Relaxed structures from a DFT study of these cases:
- N on O's site with added H near the interface of amorphous Al2O3 on amorphous InGaZnO4
- N on O's site near the interface of amorphous Al2O3 on amorphous InGaZnO4

They can include metastable forms and reference structures, such as a clean host or a free molecule. Learned potentials proposed many of the starting structures, and made any amorphous part.

A periodic cell (Al52Ga20HIn20NO157Zn20), relaxed in r2SCAN:
271
Lattice="11 0 0 0 11 0 0 0 25.6374" pbc="T T T"
O 7.576 9.479 0.216
O 0.286 9.917 0.247
Ga 8.313 3.755 0.308
In 2.582 3.946 0.486
Zn 6.96 0.252 0.69
Zn 3.56 0.538 0.68
O 5.722 7.194 0.688
In 9.412 9.088 1.043
Ga 5.699 5.299 1.072
O 8.975 5.33 1.107
In 3.583 7.509 1.079
O 1.395 7.719 1.144
O 5.842 3.224 1.174
In 10.951 6.146 1.175
O 3.845 5.38 1.322
O 3.081 2.203 1.645
O 9.091 2.664 1.607
Zn 10.994 2.896 1.636
O 3.337 9.816 1.601
O 0.411 0.972 1.742
Zn 1.461 9.64 1.852
O 0.926 4.475 2.193
O 5.817 0.289 2.356
O 8.774 10.617 2.436
O 9.625 7.554 2.542
Ga 5.779 2.122 2.576
O 6.381 5.546 2.87
Zn 8.436 5.82 2.957
Ga 10.346 0.31 3.07
O 4.262 7.692 3.096
Ga 2.814 2.029 3.436
Zn 8.835 2.889 3.497
O 0.376 9.736 3.501
In 4.245 9.876 3.499
O 1.017 6.718 3.73
O 7.143 2.104 3.827
O 4.569 2.686 3.892
Zn 4.943 4.7 3.951
Ga 1.306 4.872 3.986
Ga 10.707 7.994 3.985
In 7.341 10.923 4.105
O 2.887 0.367 4.164
O 9.338 4.554 4.266
Zn 2.843 7.118 4.283
In 6.007 7.316 4.276
O 1.607 3.002 4.379
O 10.084 1.475 4.472
O 6.002 9.381 4.457
O 3.17 5.184 4.58
O 7.896 6.884 5.002
Zn 1.574 10.213 5.039
O 2.914 8.841 5.129
O 8.734 10.051 5.434
Ga 5.677 2.435 5.501
O 6.123 4.247 5.527
Zn 0.099 2.953 5.673
O 10.611 8.128 5.79
O 6.525 0.889 5.922
O 0.816 4.906 5.915
In 8.252 4.976 5.967
O 4.998 6.835 6.092
In 9.716 0.551 6.434
In 2.755 4.058 6.408
O 4.112 2.354 6.612
In 8.611 8.235 6.577
Zn 0.229 6.526 6.747
O 0.767 10.757 6.727
In 3.831 8.295 6.935
O 9.693 2.629 7.032
Zn 2.695 0.939 7.113
O 1.459 2.531 7.205
Zn 5.614 5.383 7.302
O 4.074 10.402 7.312
O 9.348 6.29 7.397
O 1.69 7.674 7.607
In 6.281 10.825 7.65
O 7.387 4.388 7.78
O 6.986 8.822 7.768
Ga 0.756 9.281 7.865
O 8.386 0.405 8.081
O 3.961 4.53 8.071
In 8.037 2.523 8.524
Ga 4.371 2.698 8.573
O 10.06 9.032 8.614
O 6.029 1.858 8.676
In 0.165 3.052 8.803
Zn 8.453 5.49 9.029
O 4.123 8.324 9.043
O 3.267 1.161 9.125
O 5.887 6.14 9.154
Ga 3.808 10.216 9.234
O 1.874 9.765 9.338
Zn 2.176 7.611 9.579
In 6.247 8.16 9.626
O 10.851 1.161 9.654
O 9.345 3.768 9.69
O 5.648 10.369 9.776
In 9.315 10.826 9.887
O 1.579 3.897 10.046
Zn 1.569 0.513 10.12
Ga 9.932 7.877 10.145
Ga 4.59 5.308 10.157
O 8.257 7.067 10.197
O 4.465 3.435 10.369
O 0.426 6.898 10.369
Zn 6.07 1.198 10.582
O 8.028 1.383 10.559
O 3.134 6.406 10.731
Ga 2.818 3.008 11.169
O 9.761 9.356 11.29
In 1.17 5.359 11.636
O 2.161 1.389 11.688
In 9.242 2.562 11.736
O 5.405 5.92 11.84
O 3.405 9.366 11.819
Zn 7.355 6.446 11.936
Ga 4.224 7.5 11.932
O 5.918 8.452 11.951
O 5.234 1.232 12.276
O 10.712 3.838 12.324
H 9.276 4.882 12.343
O 8.297 4.763 12.403
O 2.75 4.218 12.529
Zn 4.992 10.333 12.48
O 10.21 0.968 12.792
Ga 1.023 1.186 13.099
Ga 9.812 8.97 13.11
O 8.316 7.785 13.186
Zn 4.369 4.784 13.259
Ga 2.321 9.061 13.339
O 3.275 7.327 13.472
O 0.545 8.276 13.452
O 7.862 2.231 13.564
Ga 5.933 2.18 13.679
O 0.577 5.64 13.682
Ga 6.724 8.441 13.817
O 1.624 10.706 13.943
N 5.938 4.006 14.03
Al 0.086 4.011 14.132
Al 7.839 4.099 14.06
O 6.275 10.191 14.06
O 1.013 2.513 14.309
O 9.502 9.964 14.604
Al 0.625 7 14.726
In 9.331 1.104 14.792
O 9.453 3.726 14.869
O 7.601 5.597 15.075
O 3.182 9.192 15.106
O 5.745 7.554 15.173
O 4.098 5.674 15.329
Al 3.713 7.463 15.31
O 5.362 1.463 15.355
Al 5.827 5.319 15.441
O 10.186 7.256 15.699
Al 2.023 10.394 15.693
Al 6.211 10.937 15.663
O 3.092 3.381 15.847
O 1.998 6.798 15.767
O 0.693 4.264 16.041
Al 1.44 2.516 16.079
Al 2.495 5.05 16.072
Al 9.823 9.002 16.078
O 7.844 0.387 16.198
Al 8.591 6.542 16.219
O 2.267 0.986 16.307
O 8.149 8.334 16.349
Al 4.621 2.741 16.417
O 0.494 9.659 16.37
O 10.567 1.875 16.488
Al 9.827 3.567 16.707
O 5.747 4.095 16.811
O 5.554 9.743 16.774
Al 6.461 8.136 16.91
O 8.086 2.86 17.265
O 9.026 5.142 17.253
O 4.046 7.65 17.31
O 6.866 6.372 17.393
Al 7.289 4.42 17.623
O 2.754 10.144 17.672
Al 7.914 1.194 17.776
Al 4.229 9.309 17.845
O 4.319 1.904 17.925
O 2.537 5.204 17.852
Al 2.656 1.05 18.144
O 1.573 2.577 18.062
Al 1.002 9.572 18.081
Al 2.777 6.869 18.318
O 10.369 3.504 18.522
O 6.512 0.54 18.645
Al 10.919 1.782 18.639
O 1.413 7.944 18.572
O 10.215 9.094 18.565
O 9.343 0.816 18.749
Al 1.193 4.298 18.663
O 6.722 8.493 18.711
O 0.902 0.198 18.832
O 0.165 5.741 18.949
Al 9.488 5.042 19.22
Al 7.253 6.812 19.17
Al 10.736 7.437 19.291
O 7.506 4.734 19.366
O 8.989 6.847 19.362
Al 5.14 1.515 19.472
O 4.561 9.358 19.639
Al 9.496 10.305 19.652
Al 6.4 9.971 19.776
O 3.353 0.891 19.894
O 3.49 6.734 19.942
O 1.928 4.224 20.356
O 5.984 6.396 20.361
O 0.476 1.912 20.452
O 6 2.804 20.464
O 8.009 10.162 20.505
Al 0.996 0.199 20.723
Al 4.867 7.766 20.732
Al 6.194 4.629 20.78
O 5.59 0.354 20.881
O 2.089 9.76 20.868
Al 3.779 10.479 20.949
O 9.795 4.704 20.958
O 0.129 7.494 21.024
Al 2.981 5.475 21.06
O 10.458 10.379 21.087
Al 1.326 2.993 21.485
O 6.212 8.78 21.473
O 4.411 4.585 21.652
Al 6.611 1.66 21.819
Al 0.078 5.785 21.812
Al 1.688 8.172 21.781
O 3.634 8.225 22.013
Al 7.607 9.614 22.135
O 1.848 6.274 22.156
O 8.28 2.337 22.254
O 7.21 4.853 22.314
Al 8.889 4.186 22.392
O 1.015 0.471 22.544
O 2.72 2.449 22.507
O 0.467 3.971 22.646
O 3.888 10.927 22.767
Al 4.166 3.372 22.917
Al 10.625 10.241 22.872
O 7.008 0.101 23.017
O 9.076 9.077 22.995
O 5.629 2.394 23.137
O 9.817 5.937 23.106
Al 2.49 0.85 23.312
O 0.784 8.861 23.287
Al 4.159 7.903 23.642
Al 6.599 5.754 23.716
O 5.044 6.436 23.66
Al 5.369 10.823 23.749
Al 9.297 7.461 23.765
Al 8.71 1.713 23.874
O 10.011 0.532 24.196
O 9.326 3.539 24.211
O 7.599 7.16 24.203
Al 0.111 3.945 24.333
O 5.368 9.12 24.262
O 4.075 3.478 24.688
O 2.84 8.045 24.776
O 2.16 0.536 24.974
Al 5.723 2.638 25.025
Al 1.056 8.397 25.02
O 6.713 4.607 25.109
O 5.209 0.806 25.239
O 7.513 1.951 25.189
O 1.003 5.157 25.227
O 10.277 7.666 25.238
Al 6.565 8.211 25.204
O 0.601 2.585 25.35
Al 0.453 0.749 25.502

A periodic cell (Al52Ga20HIn20NO157Zn20, charge +5, net moment 1 μB), relaxed in r2SCAN:
271
Lattice="11 0 0 0 11 0 0 0 25.6374" pbc="T T T"
O 0.246 9.857 0.244
Ga 8.266 3.704 0.275
O 7.521 9.425 0.263
In 2.565 3.881 0.45
Zn 6.899 0.207 0.7
Zn 3.518 0.472 0.68
O 5.627 7.147 0.675
In 10.886 6.08 1.033
In 9.373 9.043 1.031
Ga 5.649 5.258 1.066
O 8.945 5.258 1.117
O 5.782 3.206 1.162
In 3.529 7.457 1.152
O 1.345 7.638 1.206
O 3.785 5.309 1.426
O 9.057 2.618 1.585
Zn 10.945 2.826 1.584
O 0.394 0.916 1.736
O 3.072 2.122 1.743
O 3.26 9.834 1.732
Zn 1.394 9.591 1.836
O 0.968 4.397 2.069
O 5.731 0.249 2.405
Ga 5.571 2.087 2.529
O 9.65 7.463 2.514
O 8.716 10.567 2.45
O 6.378 5.579 2.861
Zn 8.384 5.857 2.904
Ga 10.288 0.29 3.042
O 4.217 7.7 3.188
Zn 8.689 2.9 3.415
Ga 2.748 1.994 3.529
O 0.304 9.672 3.473
In 4.179 9.902 3.593
Ga 1.634 4.852 3.678
O 6.994 2.151 3.759
O 4.488 2.722 3.933
Zn 4.988 4.714 3.932
O 1.036 6.558 4.017
Ga 10.708 7.878 3.954
In 7.316 10.938 4.082
In 5.98 7.386 4.321
O 10.007 1.509 4.395
O 9.34 4.475 4.355
O 2.822 0.439 4.514
O 1.571 3.113 4.504
Zn 2.873 7.132 4.48
O 3.223 5.175 4.649
O 5.929 9.465 4.615
O 7.909 6.968 4.93
Zn 1.375 10.026 5.053
O 2.915 8.89 5.248
Zn 10.716 3.377 5.345
Ga 5.825 2.482 5.412
O 6.166 4.314 5.526
O 8.694 10.102 5.499
O 10.68 8.143 5.754
O 6.811 1.035 5.947
In 8.158 5.112 5.947
O 5.022 6.907 6.194
In 9.736 0.645 6.386
In 2.726 3.841 6.353
In 8.658 8.301 6.548
Zn 2.929 0.778 6.605
O 4.293 2.269 6.56
O 0.789 4.689 6.656
O 0.726 10.808 6.691
Zn 0.329 6.571 6.769
O 9.813 2.687 6.976
In 3.853 8.358 7.052
O 9.351 6.409 7.32
Zn 5.613 5.442 7.398
O 4.255 10.455 7.478
In 6.461 10.834 7.541
O 1.704 7.808 7.703
O 2.001 2.209 7.754
O 7.383 4.531 7.841
O 7 8.837 7.843
O 3.984 4.441 7.906
Ga 0.803 9.443 7.93
O 8.504 0.526 8.173
In 8.133 2.649 8.435
Ga 4.423 2.567 8.487
In 0.379 3.451 8.452
O 6.155 1.792 8.638
O 10.095 9.243 8.663
Zn 8.594 5.63 8.949
O 4.025 8.382 9.208
O 5.455 6.096 9.344
O 1.893 10.077 9.335
Ga 3.869 10.263 9.387
O 9.55 4.013 9.486
Zn 1.645 1.046 9.643
In 6.212 8.014 9.625
O 3.726 1.123 9.654
O 1.805 4.528 9.669
Ga 3.798 5.125 9.684
Zn 2.143 7.813 9.693
O 10.814 1.656 9.805
In 9.483 0.074 9.98
O 8.29 7.159 10.142
Ga 9.899 8.119 10.137
O 4.469 3.471 10.239
O 5.715 10.167 10.244
Zn 6.296 1.079 10.457
O 0.421 7.198 10.45
O 8.119 1.587 10.762
O 3.09 6.368 10.979
Ga 3.65 2.253 11.325
In 9.626 2.936 11.339
In 1.051 5.45 11.357
O 9.74 9.524 11.373
O 2.012 1.577 11.577
Zn 7.891 6.389 11.921
Ga 4.16 7.527 11.936
O 3.463 9.307 11.88
O 5.993 7.712 12.016
O 5.1 1.241 12.13
O 8.3 4.573 12.225
Zn 5.158 10.234 12.226
O 0.076 3.932 12.3
H 7.845 2.062 12.825
O 3.777 3.786 12.827
O 10.117 1.281 12.89
Ga 0.992 1.284 13.041
O 8.427 7.805 13.197
Ga 9.895 9.005 13.16
N 5.061 3.74 13.271
O 0.626 8.232 13.409
Ga 2.312 9.159 13.358
O 5.622 4.871 13.537
O 3.382 7.298 13.569
Ga 5.699 2.002 13.676
O 7.536 2.391 13.698
Zn 3.161 5.388 13.715
O 1.158 5.575 13.695
Ga 6.739 8.303 13.749
Al 8.133 4.228 13.91
O 6.267 10.114 13.885
O 1.577 10.781 13.916
Al 0.283 4.03 14.119
O 1.23 2.572 14.287
Al 0.734 7 14.71
O 9.604 9.914 14.701
O 9.604 3.76 14.753
In 9.488 0.997 14.897
O 7.609 5.598 14.893
O 3.203 9.251 15.053
O 5.773 7.542 15.173
O 5.259 1.382 15.31
O 4.075 5.737 15.506
Al 3.703 7.559 15.472
Al 5.862 5.643 15.57
O 10.248 7.196 15.596
Al 6.204 10.854 15.554
Al 2.068 10.455 15.697
O 3.115 3.467 15.882
O 2.007 6.853 15.861
O 0.721 4.3 16.046
O 7.805 0.38 16.089
Al 1.498 2.539 16.094
Al 8.664 6.496 16.074
Al 9.92 8.937 16.233
O 2.369 1.037 16.302
Al 2.47 5.095 16.271
O 8.209 8.238 16.324
O 0.604 9.632 16.346
O 10.651 1.89 16.417
Al 4.604 2.735 16.42
O 5.894 3.99 16.395
Al 9.877 3.559 16.677
O 5.579 9.696 16.695
Al 6.537 8.145 16.907
O 8.976 5.098 17.114
O 8.136 2.78 17.181
O 6.708 6.289 17.226
O 4.017 7.687 17.351
Al 7.302 4.316 17.497
O 2.823 10.166 17.648
Al 7.892 1.128 17.731
O 4.37 1.974 17.947
Al 4.299 9.334 17.887
O 2.545 5.223 17.995
O 1.577 2.588 18.062
Al 1.084 9.571 18.066
Al 2.692 1.069 18.169
Al 2.786 6.904 18.428
O 10.174 9.062 18.365
O 10.34 3.475 18.489
O 6.497 0.471 18.599
O 1.399 7.95 18.601
O 9.357 0.751 18.65
Al 10.919 1.76 18.663
Al 1.166 4.286 18.734
O 6.704 8.423 18.671
O 0.926 0.186 18.799
O 0.109 5.719 18.85
Al 7.194 6.711 19.122
O 7.45 4.718 19.229
Al 9.447 5.018 19.191
O 8.939 6.816 19.247
Al 10.704 7.402 19.244
Al 5.175 1.486 19.486
Al 9.49 10.243 19.58
O 4.579 9.328 19.66
Al 6.401 9.908 19.806
O 3.399 0.871 19.872
O 3.47 6.733 20.03
O 5.958 6.345 20.344
O 0.456 1.872 20.432
O 1.855 4.218 20.409
O 6.028 2.776 20.456
O 8.025 10.108 20.471
Al 0.986 0.153 20.707
Al 6.149 4.586 20.796
Al 4.865 7.723 20.811
O 2.097 9.739 20.835
O 5.625 0.324 20.876
O 9.743 4.706 20.913
O 0.108 7.452 20.972
O 10.469 10.289 21.01
Al 3.784 10.456 20.958
Al 2.946 5.445 21.119
Al 1.269 2.946 21.508
O 6.229 8.746 21.46
O 4.379 4.527 21.647
Al 6.619 1.636 21.829
Al 0.034 5.767 21.805
Al 1.674 8.145 21.769
O 3.613 8.232 22.052
Al 7.614 9.595 22.128
O 1.798 6.255 22.188
O 8.28 2.307 22.256
O 7.19 4.815 22.299
Al 8.888 4.158 22.386
O 0.982 0.433 22.517
O 2.662 2.421 22.527
O 0.342 3.909 22.619
Al 10.606 10.191 22.836
O 3.882 10.925 22.754
Al 4.133 3.314 22.913
O 7.013 0.073 23.026
O 9.072 9.043 22.977
O 5.601 2.345 23.135
O 9.762 5.904 23.081
Al 2.456 0.8 23.306
O 0.777 8.829 23.27
O 5.017 6.419 23.612
Al 6.57 5.724 23.7
Al 9.249 7.425 23.746
Al 4.117 7.881 23.683
Al 5.356 10.804 23.752
Al 8.677 1.654 23.874
O 9.996 0.485 24.187
O 9.297 3.493 24.237
O 7.563 7.13 24.219
Al 0.082 3.867 24.318
O 5.334 9.102 24.272
O 4.048 3.437 24.685
O 2.812 8.018 24.843
O 2.135 0.459 24.968
Al 5.7 2.604 25.016
Al 1.03 8.36 25.006
O 6.671 4.577 25.102
O 7.476 1.911 25.192
O 0.99 5.103 25.158
O 10.252 7.624 25.213
Al 6.512 8.172 25.214
O 5.176 0.771 25.261
O 0.618 2.528 25.34
Al 0.425 0.685 25.479

A periodic cell (Al52Ga20HIn20NO157Zn20, charge +5, net moment 1 μB), relaxed in r2SCAN:
271
Lattice="11 0 0 0 11 0 0 0 25.6374" pbc="T T T"
O 0.242 9.845 0.24
Ga 8.266 3.689 0.266
O 7.517 9.412 0.262
In 2.563 3.874 0.439
Zn 6.894 0.195 0.665
Zn 3.51 0.463 0.665
O 5.629 7.144 0.692
In 10.883 6.066 1.023
In 9.371 9.026 1.025
O 5.78 3.198 1.148
O 8.946 5.24 1.119
Ga 5.649 5.253 1.059
In 3.526 7.446 1.152
O 1.339 7.623 1.213
O 3.785 5.297 1.432
O 9.059 2.604 1.581
Zn 10.949 2.81 1.571
O 0.396 0.9 1.727
O 3.045 2.111 1.718
O 3.272 9.816 1.718
Zn 1.402 9.584 1.821
O 0.967 4.384 2.065
O 5.754 0.228 2.401
Ga 5.609 2.068 2.505
O 9.649 7.44 2.519
O 8.732 10.543 2.451
O 6.385 5.566 2.866
Zn 8.383 5.844 2.897
Ga 10.303 0.27 3.038
O 4.22 7.682 3.198
Zn 8.724 2.887 3.416
Ga 2.76 1.979 3.506
O 0.312 9.643 3.462
In 4.197 9.883 3.576
O 7.019 2.143 3.744
Ga 1.657 4.837 3.661
O 4.506 2.714 3.88
Zn 5.002 4.688 3.921
Ga 10.716 7.849 3.95
O 1.05 6.532 4.038
In 7.334 10.9 4.068
In 5.979 7.356 4.347
O 10.03 1.49 4.393
O 9.365 4.453 4.38
O 2.812 0.406 4.466
O 1.589 3.103 4.505
Zn 2.881 7.122 4.496
O 3.242 5.161 4.649
O 5.935 9.438 4.621
O 7.914 6.949 4.951
Zn 1.374 9.956 5.042
O 2.95 8.88 5.271
Ga 5.854 2.451 5.365
Zn 10.743 3.37 5.372
O 6.175 4.284 5.544
O 8.73 10.068 5.48
O 10.721 8.129 5.754
O 6.815 0.991 5.911
In 8.174 5.096 5.961
O 5.023 6.854 6.227
In 2.758 3.828 6.328
In 9.766 0.618 6.37
O 4.277 2.208 6.424
Zn 2.893 0.712 6.533
In 8.69 8.285 6.559
O 0.841 4.655 6.726
O 0.795 10.803 6.687
Zn 0.363 6.55 6.785
O 9.877 2.648 7
In 3.895 8.351 7.07
O 9.391 6.391 7.322
Zn 5.637 5.358 7.413
O 4.263 10.473 7.515
In 6.48 10.81 7.52
O 1.745 7.796 7.714
O 2.159 2.182 7.807
O 7.001 8.805 7.838
O 7.434 4.507 7.863
Ga 0.851 9.434 7.931
O 4.033 4.284 7.964
O 8.508 0.482 8.119
Ga 4.316 2.394 8.338
In 8.165 2.612 8.453
In 0.427 3.373 8.509
O 6.105 1.792 8.595
O 10.132 9.227 8.631
Zn 8.692 5.586 8.965
O 4.072 8.367 9.213
O 5.429 6.038 9.346
O 1.95 10.044 9.359
Ga 3.918 10.255 9.427
O 9.609 3.981 9.544
Ga 3.74 5.149 9.648
In 6.226 7.971 9.63
Zn 1.69 0.989 9.735
O 3.781 1.172 9.749
O 10.887 1.597 9.724
O 1.897 4.454 9.732
Zn 2.16 7.837 9.72
In 9.523 0.08 9.936
O 8.297 7.136 10.127
Ga 9.902 8.107 10.111
O 5.728 10.155 10.257
Zn 6.314 1.043 10.419
O 0.417 7.16 10.396
O 8.129 1.637 10.531
O 4.575 3.579 10.45
H 5.443 3.863 10.773
O 3.085 6.398 10.974
O 9.738 9.524 11.327
In 1.045 5.44 11.363
Ga 3.705 2.189 11.486
In 9.44 2.95 11.482
O 2.04 1.555 11.616
Zn 7.875 6.412 11.939
O 3.491 9.333 11.88
Ga 4.168 7.537 11.956
O 6.004 7.703 12.012
O 5.242 1.266 12.153
O 8.134 4.576 12.236
O 10.972 3.99 12.29
Zn 5.187 10.258 12.267
O 10.105 1.282 12.802
O 3.742 3.586 12.948
Ga 0.952 1.293 13.049
Ga 9.894 9.042 13.128
N 5.086 3.737 13.227
O 8.429 7.827 13.184
Ga 2.312 9.18 13.347
O 5.42 4.963 13.426
O 0.624 8.247 13.361
O 3.373 7.306 13.572
Ga 5.956 2.061 13.684
Zn 3.229 5.357 13.721
O 1.214 5.584 13.653
Ga 6.749 8.303 13.779
O 7.684 2.469 13.907
O 6.269 10.105 13.906
O 1.55 10.786 13.902
Al 8.113 4.216 13.951
Al 0.288 4.083 14.099
O 1.219 2.617 14.243
O 9.571 9.985 14.637
Al 0.743 7.01 14.662
In 9.291 1.108 14.791
O 9.641 3.971 14.759
O 7.53 5.614 14.888
O 3.174 9.269 15.049
O 5.75 7.574 15.192
O 5.253 1.411 15.253
O 4.063 5.763 15.534
O 10.232 7.224 15.511
Al 3.676 7.579 15.476
Al 6.153 10.878 15.562
Al 5.837 5.695 15.662
Al 2.022 10.468 15.686
O 1.983 6.867 15.848
O 3.097 3.48 15.874
O 0.733 4.328 16.049
Al 8.672 6.495 16.011
O 7.764 0.349 16.112
Al 1.458 2.556 16.058
Al 9.884 8.977 16.136
O 2.321 1.051 16.28
O 10.583 1.936 16.297
Al 2.457 5.106 16.271
O 8.198 8.238 16.287
O 0.559 9.638 16.331
Al 4.59 2.735 16.38
O 5.862 4.017 16.424
Al 9.867 3.595 16.651
O 5.542 9.718 16.71
Al 6.534 8.184 16.916
O 8.943 5.131 17.11
O 8.12 2.793 17.168
O 6.659 6.327 17.262
O 3.979 7.709 17.352
Al 7.286 4.316 17.505
O 2.776 10.183 17.634
Al 7.883 1.14 17.72
O 4.347 1.962 17.909
Al 4.252 9.354 17.883
O 1.536 2.592 18.046
O 2.528 5.239 17.995
Al 2.66 1.082 18.143
Al 1.028 9.582 18.057
Al 2.756 6.921 18.426
O 10.157 9.078 18.398
O 10.318 3.492 18.47
O 6.488 0.497 18.605
O 1.375 7.969 18.602
O 9.344 0.777 18.654
Al 10.898 1.783 18.687
Al 1.143 4.303 18.715
O 6.718 8.46 18.674
O 0.897 0.199 18.801
O 0.088 5.737 18.847
Al 7.18 6.736 19.117
O 7.436 4.728 19.233
Al 9.428 5.037 19.191
Al 10.68 7.423 19.249
O 8.92 6.828 19.272
Al 5.152 1.505 19.462
Al 9.474 10.266 19.584
O 4.564 9.346 19.652
Al 6.39 9.937 19.797
O 3.376 0.892 19.854
O 3.451 6.751 20.024
O 5.943 6.366 20.341
O 0.44 1.882 20.442
O 6.003 2.792 20.444
O 1.843 4.227 20.394
O 8.008 10.144 20.479
Al 0.972 0.159 20.706
Al 6.139 4.603 20.781
Al 4.848 7.742 20.8
O 2.094 9.752 20.841
O 5.598 0.344 20.869
O 9.738 4.704 20.908
Al 3.773 10.486 20.942
O 0.099 7.457 20.977
O 10.454 10.299 21.016
Al 2.933 5.456 21.106
Al 1.268 2.959 21.5
O 6.21 8.766 21.459
O 4.368 4.545 21.644
Al 6.6 1.649 21.81
Al 0.026 5.769 21.799
Al 1.669 8.147 21.764
O 3.601 8.219 22.057
Al 7.603 9.602 22.123
O 8.265 2.309 22.243
O 1.788 6.254 22.186
O 7.179 4.82 22.291
Al 8.876 4.159 22.375
O 0.969 0.437 22.519
O 2.658 2.424 22.52
O 0.341 3.914 22.614
O 3.873 10.927 22.747
Al 10.597 10.189 22.832
Al 4.126 3.325 22.902
O 7.004 0.08 23.025
O 9.059 9.041 22.974
O 5.595 2.356 23.126
O 9.752 5.899 23.078
Al 2.448 0.802 23.298
O 0.768 8.828 23.269
O 5.012 6.415 23.649
Al 6.566 5.72 23.697
Al 9.241 7.422 23.737
Al 4.107 7.874 23.684
Al 5.346 10.797 23.739
Al 8.66 1.642 23.856
O 9.981 0.476 24.184
O 9.29 3.485 24.227
O 7.558 7.125 24.22
Al 0.073 3.858 24.309
O 5.323 9.099 24.276
O 4.044 3.439 24.677
O 2.803 8.009 24.848
O 2.127 0.449 24.959
Al 5.694 2.603 25.001
Al 1.022 8.352 24.999
O 6.673 4.574 25.1
O 7.47 1.905 25.185
O 0.985 5.09 25.154
O 10.247 7.613 25.209
Al 6.501 8.162 25.21
O 5.169 0.768 25.251
O 0.608 2.516 25.329
Al 0.416 0.674 25.466
